DFT results

At the DFT-r2SCAN level, KAuTe (space group Pmma) (temperature: 600, doping: 20) shows a conductivity effective mass at an electron concentration of 10²⁰ cm⁻³ and 600 K of 0.42 m_e, a N_v*K* for electrons (n = 10²⁰ cm⁻³, T = 600 K) of 1.6, a peak thermoelectric power factor (PF) for electrons along the most favorable axis at 600 K with a constant relaxation time of 10 fs of 26.4 μW/(cm K²), a transport effective mass of holes for p = 10²⁰ cm⁻³ at 600 K of 0.48 m_e, a Fermi surface complexity factor at 600 K for a hole concentration of 10²⁰ cm⁻³ of 4.9 and a maximum p-type power factor along the best axis at 600 K (τ = 10 fs) of 82.7 μW/(cm K²).
According to DFT-r2SCAN, RbPbSb (space group #44) (temperature: 600, doping: 20) has a conductivity effective mass at an electron concentration of 10²⁰ cm⁻³ and 600 K of 0.48 m_e, a N_v*K* for electrons (n = 10²⁰ cm⁻³, T = 600 K) of 10.9, a peak thermoelectric power factor (PF) for electrons along the most favorable axis at 600 K with a constant relaxation time of 10 fs of 154.3 μW/(cm K²), a transport effective mass of holes for p = 10²⁰ cm⁻³ at 600 K of 0.25 m_e, a Fermi surface complexity factor at 600 K for a hole concentration of 10²⁰ cm⁻³ of 8.8 and a maximum p-type power factor along the best axis at 600 K (τ = 10 fs) of 153.1 μW/(cm K²).